Simulation summary

BaGeO3 in P212121, F on O's site, site 4a at 0.24 0.1 0.59, in the growth that favours it most by r²SCAN with HSE06 band edges => formation energy with Fermi level in mid gap 0.38 eV
BaGe2O5 in Cmce, La on Ba's site, in the growth that favours it most by r²SCAN with HSE06 band edges => formation energy with Fermi level in mid gap -0.29 eV
Zn₃(AsO₄)₂ in P2₁/c, Co_Zn, Wyckoff 2a (0, 0, 0), at the chemical potential limit that most favors the defect by r²SCAN with HSE06 band edges (remark: further charges may be stable) => formation energy with Fermi level in mid gap 0.25 eV
SrAl₂GeO₆ in C2/c, Al_Ge, in the growth limit that most favours this defect by r²SCAN with HSE06 band edges (remark: further charges may be stable) => formation energy with Fermi level in mid gap 0.79 eV